r2SCAN+rVV10 predicts that the band of the rock of CH3 bonded to Si (mixed with the antisymmetric Si-C stretch of CH3 bonded to Si; the 2nd highest in wavenumber of 3 such; 2 modes per cell) at the reacting site after the step Hf-O-H* + SiMe3(NMe2) → Hf-O-SiMe3* + HNMe2 (earlier: HfCl4 binds at O-H and loses Cl as HCl, then H2O replaces the grafted group's Cl with OH, releasing HCl (three times)) on α-cristobalite SiO2(101) with 4.9 single silanols per nm² (1.6 nm² cell) (remark: the product may have lower forms) has a proportion of the band due to the named motion of 59 %.